Calculated properties

Within optB88-vdW//rev-vdW-DF2, the reaction Ru(Me-amd)2(CO)2* → Ru(CH3NC(CH3)NCH2)(Me-amd)(CO)2* + H* on Al-terminated RuAl(100) precovered with 13.6 H per nm² (1.61 nm² cell, Me-amd: N,N'-dimethylacetamidinate) (remark: the same calculation in rev-vdW-DF2 missed its lab check on clean surfaces' barriers; it binds differently on the clean surface) is found to have a change in apparent activation energy relative to the clean surface, both measured from the gas phase of -2.02 eV.